Formula & Symmetry & Case & Method & Remark & Result \\
\hline
GaAlSb2 & P-4m2 & interstitial Mo, an ordered alloy & r2SCAN+rVV10 & - & net atomic charge of Mo from Bader analysis, defect charge state +2 0.33 e; net atomic charge of Mo from Bader analysis, defect charge state +1 0.11 e; net atomic charge of Mo from Bader analysis, defect charge state 0 -0.04 e \\
cubic Y2O3 & Ia-3 & Hf on Y's site next to interstitial H, charge +1, spin 1/2, on the Y site with 6 O at a mean 2.28 Å, about C1 symmetry, nucleus: O with 4 Y at 2.26 to 2.33 Å and 1 H at 2.48 Å, 2.48 Å from the atom with the most spin & HSE06 & this charge is never the stable one & ¹⁷O principal hyperfine coupling constant (smallest in magnitude) -4.48 MHz; oxygen-17 hyperfine interaction tensor eigenvalue with the middle absolute value -4.59 MHz; ¹⁷O A-tensor eigenvalue of largest magnitude -32.9 MHz; core contribution to the ¹⁷O Fermi contact term 7.89 MHz \\